- monoclinic Ti6Nb3Zn (P21/m, monoclinic): r2SCAN mean Bader atomic volume of titanium 13.5 Å^3, mean Bader atomic volume of niobium 23.5 Å^3, mean Bader atomic volume of zinc 21.0 Å^3
- monoclinic V2RuIr (P21/m, monoclinic): r2SCAN mean Bader atomic volume of vanadium 9.2 Å^3, mean Bader atomic volume of ruthenium 16.8 Å^3, mean Bader atomic volume of iridium 19.2 Å^3
- orthorhombic WNi2 (Immm, orthorhombic): r2SCAN mean Bader atomic volume of tungsten 13.9 Å^3, mean Bader atomic volume of nickel 11.2 Å^3
- tetragonal ordered Sr0.2Ca0.8Mg (P4/mmm, tetragonal): r2SCAN mean Bader atomic volume of strontium 25.2 Å^3, mean Bader atomic volume of calcium 18.5 Å^3, mean Bader atomic volume of magnesium 45.0 Å^3
- orthorhombic YPt5Si2 (Immm, orthorhombic): r2SCAN mean Bader atomic volume of yttrium 14.8 Å^3, mean Bader atomic volume of platinum 19.8 Å^3, mean Bader atomic volume of silicon 8.9 Å^3
- Sr3N2 (Ia-3): r2SCAN mean Bader atomic volume of strontium 21.2 Å^3, mean Bader atomic volume of nitrogen 25.8 Å^3
- tetragonal ThCl4 (I41/amd, tetragonal): r²SCAN+rVV10 mean Bader atomic volume of thorium 19.1 Å^3, mean Bader atomic volume of chlorine 29.0 Å^3
- Li3Pm2ErS6 (C2/m): r2SCAN mean Bader atomic volume of lithium 4.0 Å^3, mean Bader atomic volume of promethium 17.9 Å^3, mean Bader atomic volume of erbium 14.6 Å^3, mean Bader atomic volume of sulfur 32.0 Å^3
- hexagonal Sr6IrBi2 (P-62m, hexagonal): r²SCAN+rVV10 mean Bader atomic volume of strontium 23.5 Å^3, mean Bader atomic volume of iridium 58.3 Å^3, mean Bader atomic volume of bismuth 59.1 Å^3
- monoclinic TlHgVCl4 (P21/m, monoclinic): r²SCAN+U+rVV10 mean Bader atomic volume of thallium 32.5 Å^3, mean Bader atomic volume of mercury 37.2 Å^3, mean Bader atomic volume of vanadium 10.9 Å^3, mean Bader atomic volume of chlorine 32.2 Å^3
- monoclinic BaPdZrS3 (P21/m, monoclinic): r2SCAN mean Bader atomic volume of barium 25.6 Å^3, mean Bader atomic volume of palladium 18.1 Å^3, mean Bader atomic volume of zirconium 12.7 Å^3, mean Bader atomic volume of sulfur 25.9 Å^3
- monoclinic Sc2Se3 (C2/m, monoclinic): r2SCAN mean Bader atomic volume of scandium 10.7 Å^3, mean Bader atomic volume of selenium 33.2 Å^3